First-principles data

amorphous In-Ga-Zn oxide (In:Ga:Zn = 1:4:1), Ga atom (bonded to 4 O; to 5 O without the defect; 2.28 Å from the defect) at an O vacancy (charge +2; the missing O was bonded to 3 Ga; nearest metals Ga at 1.8 Å, Ga at 2.1 Å, Ga at 2.3 Å, In at 2.8 Å and Ga at 3.3 Å); r2SCAN (remark: not checked against measurements; a learned potential made the glass; includes a lasting rearrangement of the glass; without the cell's charged background, about 0.2 eV higher per unit of positive charge; with the core hole its sign may differ); initial-state Ga 1s binding energy relative to the average for gallium in the defect-free film 0.22 eV; defect-induced initial-state shift in the Ga 1s binding energy of the same atom 0.56 eV
amorphous InGaZnO4, Ga atom (bonded to 5 O; 3.89 Å from the defect) at an O vacancy holding one H (charge -1; as H on metal; the missing O was bonded to 1 In and 3 Zn; nearest metals In at 1.4 Å, Zn at 2.2 Å, Zn at 2.4 Å, Zn at 3.0 Å and In at 3.2 Å); r2SCAN (remark: not checked against measurements; a learned potential made the glass; metals trap two of the electrons, and in HSE06 such forms are almost never as stable as charge +1; includes a lasting rearrangement of the glass; without the cell's charged background, about 0.2 eV higher per unit of positive charge; with the core hole its sign may differ); initial-state Ga 1s binding energy relative to the average for gallium in the defect-free film -0.09 eV; defect-induced initial-state shift in the Ga 1s binding energy of the same atom 0.06 eV
amorphous indium-gallium oxide (1:2 In:Ga), Ga atom (neighbours O at 1.88, 1.94, 1.94, 1.97 and 1.98 Å; nearest metal In at 3.01 Å; 3.2 Å from the defect) at interstitial H (charge +1; as a hydroxyl; nearest metals Ga at 2.3 Å, In at 2.5 Å, Ga at 2.7 Å, Ga at 2.8 Å and In at 3.1 Å); r2SCAN (remark: not checked against measurements; a learned potential made the glass; without the cell's charged background, about 0.2 eV higher per unit of positive charge; with the core hole its sign may differ); initial-state Ga 1s binding energy relative to the average for gallium in the defect-free film -0.14 eV; defect-induced initial-state shift in the Ga 1s binding energy of the same atom 0.27 eV
Ga₂O₃ (amorphous), Ga atom (bonded to 4 O; 2.44 Å from the defect) at interstitial H (charge +1; as a hydroxyl; nearest metals Ga at 2.3 Å, Ga at 2.4 Å, Ga at 2.4 Å, Ga at 2.8 Å and Ga at 3.0 Å); r2SCAN (remark: not checked against measurements; a learned potential made the glass; without the cell's charged background, about 0.2 eV higher per unit of positive charge; with the core hole its sign may differ); initial-state Ga 1s binding energy relative to the average for gallium in the defect-free film -0.21 eV; defect-induced initial-state shift in the Ga 1s binding energy of the same atom 0.27 eV